Computed values

At the HISS level, GeSbTe [Pnna, orthorhombic] shows a calculated VBM–CBM gap of 1.35 eV. According to PBEsol+D3, a neutral native tellurium interstitial in KCuTe [P63/mmc, hexagonal] (24-atom supercell) has a calculated widest gap in the density of states around EF of 0.331 eV and a calculated energy gap between occupied and unoccupied states of 0.027 eV. At the r²SCAN level, neutral interstitial hydrogen in TlHgInCl6 [P312, trigonal] (27-atom supercell) shows a largest atomic shift in the host crystal of 1.060 Å. At the HSE06 level, a (001)-oriented surface of Ag2Cu3 [P4/nmm, tetragonal] (16.4 Å thick layer) shows a density of states within about 0.2 eV of the Fermi energy of 0.258 states/eV per atom. At the PBEsol level, SrCaWO5 [P1, triclinic] (remark: doubtful) shows a harmonic mean of the directional hole effective masses of 2.749 m0. At the r²SCAN level, an arsenic-on-manganese substitution in Heusler MnCo2Si [Fm-3m, cubic] (site fraction 1/8) shows an a-axis length of 5.601 Å, an average of the 8 shortest interatomic distances from the doping site of 2.379 Å and a change in average atomic volume of 0.915 %. According to r²SCAN, the (010) surface of Ti3C [Immm] (12.5 Å film) has an average nearest-neighbor distance ⟨dNN⟩ of 2.077 Å, a geometric slab thickness excluding atomic radii of 10.73 Å and a closest atom–atom distance of 2.007 Å. According to PBEsol, a (11-20)-oriented surface of Co2Ag2Cu [R3m, rhombohedral] (8.0 Å thick layer) has a surface energy γ of 1.41 J/m2.